HSE06 on r2SCAN geometries run on amorphous InGaZnO4, Ga atom (bonded to 4 O; 3.91 Å from the defect) at an O vacancy (charge +2; the missing O was bonded to 3 In and 1 Ga; nearest metals In at 2.1 Å, Ga at 2.3 Å, In at 2.5 Å, In at 3.0 Å and Ga at 3.3 Å) (remark: such values missed their lab check; a learned potential made the glass; includes a lasting rearrangement of the glass) finished: nuclear quadrupole coupling constant C_Q of ⁷¹Ga = 19.7 MHz